Relaxed structures from a DFT study of Zn at the Σ9 (111)/(-1-15)[1-10] asymmetric tilt grain boundary in fcc Cu

They can include metastable forms and reference structures, such as a clean host or a free molecule. Learned potentials proposed many of the starting structures, and made any amorphous part.

A periodic cell (Cu215Zn), relaxed in r2SCAN with the first 36 atoms held:
216
Lattice="7.5851 0 0 0 13.1378 0 0 6.1468 25.0538" pbc="T T T"
Cu 1.896 10.55 0.314
Cu 4.425 10.55 0.314
Cu 6.953 10.55 0.314
Cu 0.632 3.901 0.611
Cu 3.16 3.901 0.611
Cu 5.689 3.901 0.611
Cu 0.632 8.397 0.719
Cu 3.16 8.397 0.719
Cu 5.689 8.397 0.719
Cu 0.632 12.744 0.746
Cu 3.16 12.744 0.746
Cu 5.689 12.744 0.746
Cu 1.896 1.789 0.836
Cu 4.425 1.789 0.836
Cu 6.953 1.789 0.836
Cu 1.896 6.117 0.781
Cu 4.425 6.117 0.781
Cu 6.953 6.117 0.781
Cu 0.632 15.671 23.063
Cu 3.16 15.671 23.063
Cu 5.689 15.671 23.063
Cu 1.896 9.427 23.231
Cu 4.425 9.427 23.231
Cu 6.953 9.427 23.231
Cu 0.632 18.055 23.549
Cu 3.16 18.055 23.549
Cu 5.689 18.055 23.549
Cu 0.632 11.553 23.761
Cu 3.16 11.553 23.761
Cu 5.689 11.553 23.761
Cu 0.632 7.413 23.896
Cu 3.16 7.413 23.896
Cu 5.689 7.413 23.896
Cu 1.896 13.727 23.872
Cu 4.425 13.727 23.872
Cu 6.953 13.727 23.872
Cu 0.636 9.899 2.623
Cu 3.164 9.899 2.623
Cu 5.693 9.9 2.623
Cu 1.9 12.03 2.744
Cu 4.428 12.03 2.744
Cu 6.956 12.03 2.744
Cu 0.636 1.081 2.836
Cu 3.164 1.081 2.836
Cu 5.693 1.081 2.836
Cu 1.902 3.293 2.789
Cu 4.431 3.293 2.789
Cu 6.959 3.293 2.789
Cu 0.636 5.443 2.806
Cu 3.165 5.443 2.805
Cu 5.693 5.443 2.805
Cu 1.9 7.666 2.761
Cu 4.429 7.666 2.761
Cu 6.957 7.666 2.761
Cu 1.906 9.151 4.748
Cu 4.434 9.151 4.747
Cu 6.963 9.151 4.747
Cu 0.642 6.939 4.816
Cu 3.17 6.94 4.816
Cu 5.699 6.94 4.816
Cu 0.641 11.316 4.785
Cu 3.169 11.317 4.787
Cu 5.698 11.317 4.786
Cu 1.906 13.504 4.847
Cu 4.434 13.504 4.848
Cu 6.962 13.504 4.847
Cu 0.643 2.562 4.866
Cu 3.171 2.563 4.867
Cu 5.699 2.563 4.867
Cu 1.906 4.739 4.88
Cu 4.434 4.74 4.879
Cu 6.962 4.739 4.88
Cu 0.643 8.415 6.833
Cu 3.172 8.416 6.833
Cu 5.7 8.416 6.832
Cu 1.907 10.59 6.85
Cu 4.435 10.591 6.85
Cu 6.964 10.59 6.85
Cu 1.909 1.836 6.927
Cu 4.437 1.837 6.93
Cu 6.965 1.835 6.927
Cu 1.907 6.219 6.889
Cu 4.435 6.22 6.889
Cu 6.963 6.219 6.889
Cu 0.644 12.784 6.864
Cu 3.173 12.787 6.868
Cu 5.701 12.787 6.868
Cu 0.643 4.004 6.96
Cu 3.174 4.005 6.961
Cu 5.698 4.006 6.962
Cu 0.646 5.495 8.94
Cu 3.177 5.494 8.941
Cu 5.7 5.495 8.942
Cu 1.912 7.711 8.91
Cu 4.44 7.712 8.91
Cu 6.968 7.711 8.91
Cu 0.648 9.856 8.932
Cu 3.176 9.857 8.932
Cu 5.704 9.857 8.932
Cu 1.914 12.07 8.878
Cu 4.442 12.072 8.879
Cu 6.97 12.07 8.878
Cu 0.649 14.251 8.963
Cu 3.178 14.26 8.973
Cu 5.705 14.259 8.973
Cu 1.917 3.258 9.073
Cu 4.441 3.254 9.089
Cu 6.965 3.257 9.073
Cu 0.651 7.042 10.937
Cu 3.18 7.04 10.937
Cu 5.707 7.04 10.938
Cu 0.653 11.365 10.877
Cu 3.183 11.363 10.877
Cu 5.708 11.363 10.877
Cu 1.917 4.772 10.972
Cu 4.44 4.761 10.98
Cu 6.963 4.772 10.972
Cu 1.922 13.541 10.976
Cu 4.444 13.548 10.976
Cu 6.966 13.541 10.976
Cu 1.92 9.256 11.125
Cu 4.448 9.254 11.125
Cu 6.977 9.256 11.124
Cu 3.187 15.748 11.425
Cu 5.697 15.748 11.426
Zn 0.649 15.755 11.438
Cu 0.641 5.547 12.89
Cu 3.17 5.547 12.89
Cu 5.698 5.547 12.89
Cu 1.914 11.862 12.873
Cu 4.442 11.864 12.873
Cu 6.97 11.862 12.874
Cu 1.906 7.726 13.015
Cu 4.434 7.727 13.016
Cu 6.962 7.726 13.015
Cu 1.926 14.359 13.243
Cu 4.447 14.361 13.234
Cu 6.967 14.359 13.244
Cu 0.648 9.853 13.563
Cu 3.177 9.855 13.564
Cu 5.704 9.855 13.564
Cu 4.434 3.609 13.733
Cu 1.912 3.618 13.761
Cu 6.958 3.618 13.761
Cu 0.65 12.737 14.731
Cu 3.179 12.736 14.733
Cu 5.705 12.736 14.733
Cu 1.903 6.099 14.871
Cu 4.431 6.098 14.871
Cu 6.96 6.098 14.871
Cu 1.915 8.498 15.325
Cu 4.443 8.498 15.326
Cu 6.972 8.498 15.325
Cu 0.647 15.129 15.287
Cu 3.178 15.129 15.286
Cu 5.701 15.129 15.286
Cu 1.909 10.887 15.766
Cu 4.437 10.887 15.768
Cu 6.966 10.887 15.766
Cu 0.638 4.328 15.963
Cu 3.168 4.327 15.962
Cu 5.693 4.327 15.962
Cu 1.91 13.427 16.725
Cu 4.438 13.427 16.726
Cu 6.966 13.427 16.725
Cu 0.642 6.875 16.833
Cu 3.17 6.875 16.832
Cu 5.699 6.874 16.832
Cu 0.644 9.274 17.357
Cu 3.172 9.273 17.357
Cu 5.701 9.273 17.357
Cu 1.906 15.824 17.373
Cu 4.433 15.824 17.374
Cu 6.961 15.824 17.373
Cu 0.64 11.648 17.9
Cu 3.168 11.648 17.901
Cu 5.696 11.648 17.901
Cu 1.902 5.112 18.021
Cu 4.43 5.113 18.022
Cu 6.958 5.112 18.02
Cu 0.641 14.155 18.77
Cu 3.17 14.155 18.771
Cu 5.698 14.155 18.771
Cu 1.905 7.615 18.88
Cu 4.434 7.615 18.879
Cu 6.962 7.615 18.88
Cu 1.901 9.988 19.424
Cu 4.43 9.988 19.424
Cu 6.958 9.988 19.424
Cu 0.637 16.58 19.419
Cu 3.166 16.58 19.42
Cu 5.694 16.58 19.42
Cu 1.901 12.386 19.944
Cu 4.429 12.386 19.944
Cu 6.958 12.386 19.944
Cu 0.635 5.838 20.061
Cu 3.163 5.839 20.061
Cu 5.692 5.839 20.061
Cu 1.903 14.945 20.835
Cu 4.431 14.945 20.836
Cu 6.96 14.945 20.835
Cu 0.637 8.378 21.018
Cu 3.165 8.378 21.018
Cu 5.694 8.378 21.018
Cu 0.63 10.765 21.455
Cu 3.159 10.765 21.455
Cu 5.687 10.765 21.455
Cu 1.897 17.277 21.507
Cu 4.425 17.277 21.508
Cu 6.954 17.277 21.507
Cu 0.637 13.164 21.898
Cu 3.166 13.164 21.898
Cu 5.694 13.164 21.898
Cu 1.897 6.529 22.048
Cu 4.425 6.529 22.048
Cu 6.954 6.529 22.048

A periodic cell (Cu215Zn), relaxed in r2SCAN with the first 36 atoms held:
216
Lattice="7.5851 0 0 0 13.1378 0 0 6.1468 25.0538" pbc="T T T"
Cu 1.896 10.55 0.314
Cu 4.425 10.55 0.314
Cu 6.953 10.55 0.314
Cu 0.632 3.901 0.611
Cu 3.16 3.901 0.611
Cu 5.689 3.901 0.611
Cu 0.632 8.397 0.719
Cu 3.16 8.397 0.719
Cu 5.689 8.397 0.719
Cu 0.632 12.744 0.746
Cu 3.16 12.744 0.746
Cu 5.689 12.744 0.746
Cu 1.896 1.789 0.836
Cu 4.425 1.789 0.836
Cu 6.953 1.789 0.836
Cu 1.896 6.117 0.781
Cu 4.425 6.117 0.781
Cu 6.953 6.117 0.781
Cu 0.632 15.671 23.063
Cu 3.16 15.671 23.063
Cu 5.689 15.671 23.063
Cu 1.896 9.427 23.231
Cu 4.425 9.427 23.231
Cu 6.953 9.427 23.231
Cu 0.632 18.055 23.549
Cu 3.16 18.055 23.549
Cu 5.689 18.055 23.549
Cu 0.632 11.553 23.761
Cu 3.16 11.553 23.761
Cu 5.689 11.553 23.761
Cu 0.632 7.413 23.896
Cu 3.16 7.413 23.896
Cu 5.689 7.413 23.896
Cu 1.896 13.727 23.872
Cu 4.425 13.727 23.872
Cu 6.953 13.727 23.872
Cu 0.636 9.897 2.623
Cu 3.164 9.897 2.623
Cu 5.693 9.897 2.623
Cu 1.899 12.028 2.742
Cu 4.428 12.028 2.741
Cu 6.956 12.028 2.742
Cu 0.636 1.079 2.835
Cu 3.164 1.079 2.835
Cu 5.693 1.079 2.836
Cu 1.902 3.291 2.79
Cu 4.43 3.292 2.79
Cu 6.959 3.291 2.79
Cu 0.636 5.441 2.807
Cu 3.164 5.441 2.807
Cu 5.693 5.441 2.807
Cu 1.9 7.663 2.761
Cu 4.428 7.663 2.761
Cu 6.957 7.663 2.761
Cu 1.906 9.147 4.745
Cu 4.434 9.146 4.745
Cu 6.962 9.146 4.745
Cu 0.641 6.934 4.818
Cu 3.17 6.934 4.818
Cu 5.698 6.934 4.818
Cu 0.64 11.313 4.782
Cu 3.169 11.313 4.782
Cu 5.697 11.313 4.782
Cu 1.905 13.5 4.845
Cu 4.434 13.5 4.845
Cu 6.962 13.5 4.845
Cu 0.642 2.558 4.867
Cu 3.171 2.559 4.868
Cu 5.699 2.559 4.868
Cu 1.905 4.734 4.883
Cu 4.434 4.734 4.883
Cu 6.962 4.734 4.883
Cu 0.642 8.409 6.829
Cu 3.171 8.41 6.83
Cu 5.699 8.409 6.83
Cu 1.907 10.586 6.842
Cu 4.435 10.587 6.842
Cu 6.963 10.586 6.843
Cu 1.908 1.831 6.927
Cu 4.436 1.831 6.928
Cu 6.964 1.831 6.928
Cu 1.906 6.21 6.895
Cu 4.434 6.21 6.895
Cu 6.962 6.21 6.895
Cu 0.643 12.782 6.863
Cu 3.172 12.782 6.862
Cu 5.7 12.782 6.863
Cu 0.642 3.996 6.968
Cu 3.171 3.997 6.969
Cu 5.699 3.997 6.969
Cu 1.912 7.703 8.907
Cu 4.44 7.704 8.909
Cu 6.968 7.703 8.907
Cu 0.647 9.854 8.918
Cu 3.177 9.854 8.919
Cu 5.702 9.854 8.92
Cu 1.914 12.068 8.872
Cu 4.442 12.068 8.872
Cu 6.97 12.068 8.873
Cu 0.646 5.48 8.95
Cu 3.174 5.481 8.951
Cu 5.703 5.481 8.951
Cu 0.649 14.254 8.966
Cu 3.177 14.254 8.968
Cu 5.705 14.254 8.968
Cu 1.912 3.245 9.093
Cu 4.44 3.245 9.092
Cu 6.968 3.244 9.093
Cu 0.651 7.026 10.935
Cu 3.182 7.025 10.936
Cu 5.706 7.025 10.935
Cu 0.653 11.36 10.868
Cu 3.183 11.358 10.868
Cu 5.71 11.358 10.869
Cu 1.912 4.75 10.991
Cu 4.44 4.748 10.991
Cu 6.968 4.749 10.991
Cu 1.915 13.55 10.965
Cu 4.444 13.546 10.968
Cu 6.972 13.55 10.966
Cu 1.925 9.238 11.089
Cu 4.448 9.246 11.114
Cu 6.971 9.237 11.088
Cu 0.649 15.741 11.418
Cu 3.177 15.739 11.418
Cu 5.705 15.739 11.418
Cu 3.171 5.55 12.895
Cu 5.697 5.55 12.895
Cu 0.641 5.554 12.895
Cu 1.921 11.892 12.857
Cu 4.443 11.876 12.862
Cu 6.964 11.893 12.857
Cu 1.916 7.727 13.009
Cu 4.435 7.732 13.015
Cu 6.955 7.727 13.009
Cu 1.917 14.371 13.226
Cu 4.446 14.366 13.226
Cu 6.974 14.372 13.226
Zn 0.648 9.87 13.546
Cu 3.184 9.869 13.561
Cu 5.697 9.869 13.561
Cu 1.905 3.614 13.726
Cu 4.434 3.611 13.726
Cu 6.963 3.615 13.727
Cu 0.65 12.745 14.725
Cu 3.179 12.743 14.726
Cu 5.705 12.742 14.725
Cu 1.903 6.107 14.873
Cu 4.431 6.108 14.874
Cu 6.959 6.107 14.874
Cu 1.921 8.506 15.331
Cu 4.443 8.507 15.327
Cu 6.964 8.505 15.332
Cu 0.647 15.135 15.275
Cu 3.176 15.132 15.274
Cu 5.704 15.132 15.274
Cu 1.915 10.904 15.79
Cu 4.437 10.896 15.771
Cu 6.961 10.903 15.79
Cu 3.166 4.328 15.949
Cu 5.694 4.328 15.949
Cu 0.638 4.33 15.95
Cu 1.91 13.431 16.72
Cu 4.438 13.431 16.721
Cu 6.967 13.43 16.72
Cu 0.642 6.881 16.834
Cu 3.171 6.879 16.836
Cu 5.698 6.879 16.836
Cu 0.644 9.279 17.361
Cu 3.174 9.279 17.363
Cu 5.699 9.279 17.363
Cu 1.905 15.827 17.365
Cu 4.433 15.827 17.365
Cu 6.962 15.827 17.365
Cu 0.64 11.655 17.908
Cu 3.171 11.655 17.909
Cu 5.694 11.655 17.908
Cu 1.901 5.113 18.014
Cu 4.43 5.112 18.015
Cu 6.958 5.113 18.014
Cu 0.642 14.159 18.767
Cu 3.17 14.159 18.767
Cu 5.699 14.158 18.767
Cu 1.905 7.618 18.882
Cu 4.433 7.619 18.883
Cu 6.962 7.619 18.882
Cu 1.902 9.992 19.428
Cu 4.43 9.992 19.428
Cu 6.958 9.992 19.428
Cu 0.638 16.581 19.414
Cu 3.166 16.581 19.414
Cu 5.694 16.581 19.414
Cu 1.901 12.391 19.947
Cu 4.429 12.392 19.948
Cu 6.958 12.391 19.947
Cu 0.635 5.839 20.057
Cu 3.163 5.839 20.058
Cu 5.692 5.839 20.057
Cu 1.903 14.947 20.833
Cu 4.432 14.947 20.833
Cu 6.96 14.947 20.833
Cu 0.637 8.38 21.02
Cu 3.165 8.38 21.021
Cu 5.694 8.38 21.021
Cu 0.63 10.768 21.457
Cu 3.159 10.768 21.457
Cu 5.687 10.768 21.457
Cu 1.897 17.278 21.505
Cu 4.425 17.277 21.505
Cu 6.954 17.278 21.505
Cu 0.637 13.167 21.9
Cu 3.166 13.168 21.9
Cu 5.694 13.168 21.9
Cu 1.897 6.528 22.047
Cu 4.425 6.529 22.047
Cu 6.954 6.529 22.047

A periodic cell (Cu215Zn), relaxed in r2SCAN with the first 36 atoms held:
216
Lattice="7.5851 0 0 0 13.1378 0 0 6.1468 25.0538" pbc="T T T"
Cu 1.896 10.55 0.314
Cu 4.425 10.55 0.314
Cu 6.953 10.55 0.314
Cu 0.632 3.901 0.611
Cu 3.16 3.901 0.611
Cu 5.689 3.901 0.611
Cu 0.632 8.397 0.719
Cu 3.16 8.397 0.719
Cu 5.689 8.397 0.719
Cu 0.632 12.744 0.746
Cu 3.16 12.744 0.746
Cu 5.689 12.744 0.746
Cu 1.896 1.789 0.836
Cu 4.425 1.789 0.836
Cu 6.953 1.789 0.836
Cu 1.896 6.117 0.781
Cu 4.425 6.117 0.781
Cu 6.953 6.117 0.781
Cu 0.632 15.671 23.063
Cu 3.16 15.671 23.063
Cu 5.689 15.671 23.063
Cu 1.896 9.427 23.231
Cu 4.425 9.427 23.231
Cu 6.953 9.427 23.231
Cu 0.632 18.055 23.549
Cu 3.16 18.055 23.549
Cu 5.689 18.055 23.549
Cu 0.632 11.553 23.761
Cu 3.16 11.553 23.761
Cu 5.689 11.553 23.761
Cu 0.632 7.413 23.896
Cu 3.16 7.413 23.896
Cu 5.689 7.413 23.896
Cu 1.896 13.727 23.872
Cu 4.425 13.727 23.872
Cu 6.953 13.727 23.872
Cu 0.636 9.898 2.623
Cu 3.164 9.898 2.623
Cu 5.693 9.898 2.623
Cu 1.899 12.029 2.742
Cu 4.428 12.029 2.742
Cu 6.956 12.029 2.742
Cu 0.636 1.081 2.835
Cu 3.164 1.081 2.835
Cu 5.692 1.081 2.835
Cu 1.902 3.293 2.79
Cu 4.43 3.293 2.79
Cu 6.959 3.293 2.79
Cu 0.636 5.442 2.807
Cu 3.164 5.442 2.807
Cu 5.693 5.442 2.807
Cu 1.9 7.664 2.762
Cu 4.429 7.664 2.762
Cu 6.957 7.664 2.762
Cu 1.906 9.147 4.746
Cu 4.434 9.148 4.747
Cu 6.962 9.148 4.747
Cu 0.642 6.935 4.819
Cu 3.17 6.935 4.819
Cu 5.698 6.936 4.819
Cu 0.64 11.315 4.783
Cu 3.169 11.314 4.783
Cu 5.697 11.315 4.783
Cu 1.905 13.502 4.844
Cu 4.434 13.502 4.845
Cu 6.962 13.503 4.845
Cu 0.642 2.561 4.867
Cu 3.171 2.561 4.867
Cu 5.699 2.561 4.867
Cu 1.905 4.736 4.883
Cu 4.434 4.737 4.883
Cu 6.962 4.737 4.883
Cu 0.642 8.411 6.832
Cu 3.171 8.411 6.832
Cu 5.699 8.411 6.833
Cu 1.906 10.586 6.844
Cu 4.435 10.587 6.845
Cu 6.963 10.587 6.845
Cu 1.908 1.833 6.926
Cu 4.437 1.834 6.927
Cu 6.964 1.834 6.927
Cu 1.906 6.212 6.897
Cu 4.434 6.213 6.896
Cu 6.963 6.213 6.897
Cu 0.644 12.785 6.862
Cu 3.172 12.785 6.862
Cu 5.7 12.785 6.863
Cu 0.642 4.001 6.967
Cu 3.171 4.001 6.966
Cu 5.699 4.002 6.968
Cu 1.912 7.706 8.909
Cu 4.441 7.706 8.911
Cu 6.968 7.706 8.911
Cu 0.647 9.852 8.925
Cu 3.176 9.852 8.925
Cu 5.704 9.853 8.926
Cu 1.913 12.066 8.868
Cu 4.442 12.069 8.871
Cu 6.97 12.069 8.871
Cu 0.645 5.486 8.954
Cu 3.175 5.486 8.954
Cu 5.703 5.486 8.955
Cu 0.648 14.257 8.968
Cu 3.178 14.257 8.968
Cu 5.705 14.258 8.97
Cu 1.912 3.252 9.084
Cu 4.441 3.252 9.087
Cu 6.967 3.251 9.087
Cu 0.651 7.039 10.938
Cu 3.179 7.039 10.938
Cu 5.707 7.036 10.94
Cu 0.652 11.359 10.866
Cu 3.183 11.359 10.866
Cu 5.709 11.359 10.868
Cu 4.44 4.748 10.994
Cu 6.968 4.747 10.995
Cu 1.912 4.752 10.991
Cu 1.915 13.531 10.959
Cu 4.445 13.537 10.966
Cu 6.97 13.537 10.966
Cu 1.92 9.255 11.116
Cu 4.448 9.252 11.117
Cu 6.976 9.252 11.118
Cu 0.645 15.718 11.371
Cu 3.181 15.719 11.372
Cu 5.705 15.732 11.404
Cu 0.636 5.578 12.893
Cu 3.175 5.577 12.893
Cu 5.698 5.568 12.895
Cu 1.914 11.856 12.859
Cu 4.442 11.867 12.86
Cu 6.971 11.867 12.86
Cu 1.905 7.75 13.018
Cu 4.435 7.747 13.02
Cu 6.96 7.747 13.02
Cu 1.917 14.339 13.213
Cu 4.447 14.365 13.22
Cu 6.973 14.365 13.22
Cu 0.646 9.869 13.58
Cu 3.178 9.869 13.581
Cu 5.705 9.871 13.579
Zn 1.905 3.599 13.674
Cu 4.445 3.617 13.714
Cu 6.95 3.617 13.715
Cu 0.649 12.734 14.72
Cu 3.178 12.734 14.72
Cu 5.706 12.738 14.72
Cu 1.903 6.119 14.879
Cu 4.433 6.112 14.878
Cu 6.957 6.112 14.877
Cu 1.915 8.51 15.334
Cu 4.444 8.507 15.334
Cu 6.972 8.507 15.334
Cu 0.643 15.127 15.272
Cu 3.179 15.128 15.272
Cu 5.704 15.131 15.27
Cu 1.908 10.896 15.776
Cu 4.437 10.896 15.775
Cu 6.964 10.896 15.775
Cu 5.694 4.327 15.948
Cu 0.633 4.332 15.957
Cu 3.171 4.332 15.958
Cu 1.909 13.428 16.714
Cu 4.438 13.427 16.716
Cu 6.965 13.428 16.716
Cu 0.642 6.881 16.84
Cu 3.171 6.881 16.84
Cu 5.699 6.88 16.84
Cu 0.644 9.279 17.364
Cu 3.173 9.279 17.364
Cu 5.701 9.278 17.364
Cu 1.905 15.825 17.364
Cu 4.434 15.825 17.364
Cu 6.961 15.825 17.364
Cu 0.639 11.655 17.905
Cu 3.167 11.654 17.905
Cu 5.696 11.653 17.905
Cu 1.902 5.112 18.015
Cu 4.432 5.112 18.017
Cu 6.957 5.112 18.017
Cu 0.641 14.156 18.763
Cu 3.169 14.156 18.763
Cu 5.698 14.156 18.764
Cu 1.906 7.619 18.887
Cu 4.434 7.619 18.886
Cu 6.962 7.619 18.886
Cu 1.901 9.993 19.429
Cu 4.43 9.993 19.428
Cu 6.958 9.993 19.428
Cu 0.637 16.58 19.414
Cu 3.166 16.58 19.414
Cu 5.694 16.579 19.414
Cu 1.901 12.392 19.946
Cu 4.429 12.392 19.946
Cu 6.957 12.392 19.946
Cu 0.635 5.837 20.058
Cu 3.164 5.837 20.058
Cu 5.692 5.838 20.06
Cu 1.903 14.945 20.831
Cu 4.431 14.945 20.831
Cu 6.96 14.946 20.831
Cu 0.637 8.381 21.023
Cu 3.166 8.381 21.023
Cu 5.694 8.38 21.022
Cu 0.63 10.769 21.457
Cu 3.159 10.769 21.457
Cu 5.687 10.768 21.457
Cu 1.897 17.276 21.505
Cu 4.426 17.276 21.506
Cu 6.953 17.276 21.506
Cu 0.637 13.168 21.899
Cu 3.166 13.168 21.9
Cu 5.694 13.168 21.899
Cu 1.897 6.528 22.046
Cu 4.425 6.528 22.047
Cu 6.954 6.528 22.047

A periodic cell (Cu215Zn), relaxed in r2SCAN with the first 36 atoms held:
216
Lattice="7.5851 0 0 0 13.1378 0 0 6.1468 25.0538" pbc="T T T"
Cu 1.896 10.55 0.314
Cu 4.425 10.55 0.314
Cu 6.953 10.55 0.314
Cu 0.632 3.901 0.611
Cu 3.16 3.901 0.611
Cu 5.689 3.901 0.611
Cu 0.632 8.397 0.719
Cu 3.16 8.397 0.719
Cu 5.689 8.397 0.719
Cu 0.632 12.744 0.746
Cu 3.16 12.744 0.746
Cu 5.689 12.744 0.746
Cu 1.896 1.789 0.836
Cu 4.425 1.789 0.836
Cu 6.953 1.789 0.836
Cu 1.896 6.117 0.781
Cu 4.425 6.117 0.781
Cu 6.953 6.117 0.781
Cu 0.632 15.671 23.063
Cu 3.16 15.671 23.063
Cu 5.689 15.671 23.063
Cu 1.896 9.427 23.231
Cu 4.425 9.427 23.231
Cu 6.953 9.427 23.231
Cu 0.632 18.055 23.549
Cu 3.16 18.055 23.549
Cu 5.689 18.055 23.549
Cu 0.632 11.553 23.761
Cu 3.16 11.553 23.761
Cu 5.689 11.553 23.761
Cu 0.632 7.413 23.896
Cu 3.16 7.413 23.896
Cu 5.689 7.413 23.896
Cu 1.896 13.727 23.872
Cu 4.425 13.727 23.872
Cu 6.953 13.727 23.872
Cu 0.636 9.899 2.622
Cu 3.164 9.899 2.622
Cu 5.693 9.899 2.623
Cu 1.899 12.031 2.741
Cu 4.428 12.031 2.74
Cu 6.956 12.031 2.74
Cu 0.636 1.084 2.833
Cu 3.164 1.084 2.833
Cu 5.692 1.084 2.833
Cu 1.902 3.295 2.789
Cu 4.43 3.296 2.79
Cu 6.959 3.296 2.79
Cu 0.636 5.444 2.809
Cu 3.164 5.444 2.809
Cu 5.693 5.445 2.81
Cu 1.9 7.665 2.762
Cu 4.429 7.665 2.762
Cu 6.957 7.665 2.762
Cu 1.906 9.15 4.745
Cu 4.434 9.151 4.747
Cu 6.963 9.151 4.747
Cu 0.641 6.939 4.821
Cu 3.17 6.939 4.821
Cu 5.698 6.94 4.822
Cu 0.641 11.318 4.78
Cu 3.169 11.318 4.779
Cu 5.698 11.319 4.779
Cu 1.905 13.507 4.839
Cu 4.434 13.508 4.838
Cu 6.962 13.508 4.839
Cu 0.642 2.566 4.867
Cu 3.171 2.566 4.867
Cu 5.699 2.566 4.868
Cu 1.905 4.739 4.885
Cu 4.434 4.74 4.888
Cu 6.962 4.74 4.888
Cu 0.643 8.416 6.834
Cu 3.171 8.416 6.833
Cu 5.7 8.417 6.836
Cu 1.907 10.592 6.841
Cu 4.437 10.594 6.84
Cu 6.962 10.594 6.84
Cu 1.908 1.84 6.926
Cu 4.436 1.841 6.926
Cu 6.965 1.841 6.926
Cu 1.906 6.214 6.896
Cu 4.435 6.218 6.901
Cu 6.963 6.218 6.901
Cu 0.644 12.792 6.851
Cu 3.172 12.792 6.851
Cu 5.701 12.794 6.85
Cu 0.643 4.005 6.974
Cu 3.171 4.005 6.974
Cu 5.699 4.006 6.975
Cu 1.912 7.704 8.906
Cu 4.441 7.713 8.917
Cu 6.967 7.714 8.917
Cu 0.642 9.864 8.918
Cu 3.181 9.864 8.917
Cu 5.704 9.864 8.925
Cu 1.913 12.085 8.854
Cu 4.444 12.085 8.854
Cu 6.968 12.085 8.855
Cu 0.646 5.491 8.958
Cu 3.175 5.491 8.959
Cu 5.703 5.493 8.96
Cu 0.648 14.265 8.963
Cu 3.177 14.265 8.963
Cu 5.705 14.267 8.963
Cu 1.911 3.254 9.101
Cu 4.44 3.255 9.101
Cu 6.968 3.255 9.101
Cu 0.647 11.399 10.843
Cu 3.188 11.399 10.843
Cu 5.71 11.389 10.849
Cu 0.647 7.04 10.949
Cu 3.183 7.04 10.949
Cu 5.707 7.047 10.95
Cu 1.912 4.764 10.997
Cu 4.441 4.762 10.998
Cu 6.967 4.763 10.998
Cu 1.915 13.571 10.963
Cu 4.445 13.57 10.963
Cu 6.97 13.57 10.963
Cu 4.459 9.275 11.132
Cu 6.965 9.275 11.133
Zn 1.92 9.282 11.157
Cu 0.649 15.755 11.432
Cu 3.177 15.755 11.432
Cu 5.705 15.754 11.432
Cu 1.914 11.866 12.845
Cu 4.443 11.862 12.846
Cu 6.97 11.862 12.846
Cu 0.641 5.558 12.906
Cu 3.17 5.558 12.905
Cu 5.698 5.563 12.904
Cu 1.905 7.737 13.044
Cu 4.434 7.748 13.03
Cu 6.961 7.748 13.03
Cu 1.918 14.357 13.228
Cu 4.446 14.356 13.227
Cu 6.975 14.357 13.227
Cu 0.646 9.882 13.629
Cu 3.18 9.883 13.63
Cu 5.705 9.875 13.6
Cu 1.905 3.608 13.722
Cu 4.434 3.608 13.719
Cu 6.961 3.609 13.72
Cu 0.649 12.721 14.714
Cu 3.178 12.721 14.714
Cu 5.706 12.724 14.714
Cu 1.903 6.101 14.888
Cu 4.431 6.108 14.883
Cu 6.96 6.107 14.883
Cu 4.446 8.501 15.347
Cu 6.97 8.501 15.347
Cu 0.647 15.12 15.269
Cu 3.176 15.12 15.269
Cu 5.704 15.122 15.27
Cu 1.916 8.498 15.354
Cu 1.909 10.892 15.793
Cu 4.439 10.893 15.791
Cu 6.964 10.893 15.791
Cu 0.637 4.318 15.945
Cu 3.168 4.318 15.945
Cu 5.694 4.321 15.944
Cu 1.91 13.42 16.711
Cu 4.438 13.421 16.711
Cu 6.966 13.42 16.711
Cu 0.642 6.874 16.847
Cu 3.172 6.874 16.847
Cu 5.699 6.874 16.846
Cu 0.643 9.274 17.375
Cu 3.174 9.274 17.376
Cu 5.701 9.274 17.375
Cu 1.905 15.818 17.359
Cu 4.434 15.818 17.36
Cu 6.961 15.818 17.36
Cu 0.639 11.652 17.912
Cu 3.168 11.652 17.912
Cu 5.696 11.652 17.913
Cu 1.902 5.103 18.012
Cu 4.43 5.103 18.013
Cu 6.958 5.103 18.012
Cu 0.641 14.152 18.76
Cu 3.17 14.152 18.761
Cu 5.698 14.152 18.761
Cu 1.905 7.614 18.891
Cu 4.434 7.614 18.892
Cu 6.962 7.614 18.892
Cu 1.902 9.99 19.434
Cu 4.431 9.99 19.435
Cu 6.958 9.99 19.435
Cu 0.638 16.574 19.411
Cu 3.166 16.574 19.411
Cu 5.694 16.574 19.411
Cu 1.901 12.391 19.95
Cu 6.957 12.391 19.95
Cu 4.429 12.391 19.95
Cu 0.635 5.831 20.056
Cu 3.163 5.831 20.057
Cu 5.692 5.831 20.057
Cu 1.903 14.943 20.829
Cu 4.431 14.943 20.829
Cu 6.96 14.943 20.829
Cu 0.637 8.378 21.026
Cu 3.165 8.378 21.026
Cu 5.694 8.379 21.028
Cu 0.63 10.768 21.459
Cu 3.159 10.768 21.459
Cu 5.688 10.768 21.459
Cu 1.897 17.273 21.504
Cu 4.425 17.273 21.504
Cu 6.954 17.273 21.504
Cu 0.637 13.168 21.901
Cu 3.166 13.168 21.901
Cu 5.694 13.168 21.901
Cu 1.897 6.524 22.046
Cu 4.425 6.524 22.046
Cu 6.954 6.524 22.046
